DFT results

bare (010) β-Ga2O3, surface O atom (bonded to 2 Ga, and to Si of the adsorbate; level with the adsorbate-free surface's top heavy atom) beside reacted SiH4 (split into SiH3 (on O) and H (on Ga)), coverage 0.73 per nm² / r²SCAN+rVV10 (remark: the surface is metastable, as it has a lower form; other products may be lower) / shortest O-Ga bond distance 1.96 Å / longest O–Ga bond length 1.99 Å / length of the O-Si bond to the adsorbed species 1.67 Å